DFT results

r2SCAN meta-GGA gives AgSeTe$_2$ (space group I4/mmm) (remark: doubtful: the cell and its end members may not have kept one structure) a mixing energy relative to AgTe$_3$ and AgSe$_3$ in the Im$\bar{3}$m structure of -28.12 meV atom⁻¹.